Simulation summary

Crystal	Symmetry	Case	Method	Remark	Result
Na3LiBe2S4	Cm	-	r2SCAN+D3(BJ)	-	average high-frequency dielectric constant 3.829; long-wavelength index of refraction (isotropic average) 1.957
In2Ga4AlP7	Imm2	-	GGA-PBEsol	-	shear sound speed (polycrystalline) 3.266 km/s; elastic Debye temperature θD 388.4 K; hole effective mass (harmonic mean over directions) 0.246 m0
ScZr4TiSi4	P4/m	-	MS1	-	volume 18.3 Å³ per atom
RbMgSbI6	P312	at 8 gigapascals	r2SCAN meta-GGA	-	volume 34.2 Å³ per atom
HfTaSe4	C2/m	-	r2SCAN+D3(BJ)	-	lattice constant a 6.272 Å; lattice parameter b 3.620 Å; c lattice constant 12.44 Å; density 7.937 g/cm^3; mean nearest-neighbour (NN) spacing 2.627 Å; avg. distance from Hf to its 6 NNs 2.640 Å
VC2	P6/mmm	at the lattice parameters of VB2	AM05	-	softest optical mode frequency at q = 0 (negative if unstable) -449.4 cm^-1
TiAu3	P4/mmm	-	PBEsol+DMFT	-	calculated E_gap 0.00 eV
selenium monosulfide (SeS)	P1	+3% (010) biaxial strain	r2SCAN+D3(BJ)	doubtful: it relaxed to a cell whose proportions differ from the given one's by over 8%	energy relative to the unstrained structure 7.835 meV/atom; mean in-plane stress σ∥ (positive = tensile) 1.626 GPa
ordered In0.6Al0.4As0.4Sb0.6	Imm2	-	r2SCAN meta-GGA	-	E_f -0.30 eV/atom
ordered Ba2Si0.5Ge0.5S2Se2	Pm	+0.75% [010] uniaxial strain	r2SCAN meta-GGA	-	energy relative to the unstrained structure 0.266 meV/atom; σ_uniaxial (tensile > 0) 0.372 GPa
Sn2Ge7Si3	P3m1	+4.5% [1-100]/[11-20] shear strain	PET-OMat-S (machine-learned potential)	without LO-TO splitting	highest phonon wavenumber at q = 0 (without LO–TO splitting) 428 cm^-1
HgScAu2Si2	Amm2	-	DFT-LDA	-	DOS near EF (about ±0.4 eV) 0.297 states/eV per atom